Calculated properties

Crystal & System & Method & Remark & Vertical level above valence band of orthorhombic Hf0.5Zr0.5O2 (charge +2 to +1) [eV] & Relaxation energy after the vertical transition (charge +2 to +1) [eV] & Vertical level above valence band of orthorhombic Hf0.5Zr0.5O2 (charge +1 to +2) [eV] & Relaxation energy after the vertical transition (charge +1 to +2) [eV] & Mass-weighted displacement ΔQ between the charge states (+2/+1) [amu^½ Å] \\
\hline
vacant O site near the interface of orthorhombic-phase Hf$_{0.5}$Zr$_{0.5}$O$_2$(100) on amorphous Al$_2$O$_3$ & z = 4.2 Å into a-Al$_2$O$_3$ (z = 0 at interface 1), bonding neighbors: 3 Al & HSE & one site in one model; a metastable level; not converged with the cell's size; a lower structure may be missing; this method missed its lab check; includes rebonding & 5.59 & 1.76 & 1.42 & 2.41 & 8.3 \\